Simulation summary

Within PBEsol, Si: the Si(001) surface with 1 B, 1 Ge and 1 Si added, structure 10c047 is found to have an energy relative to the initial configuration of -1.40 eV.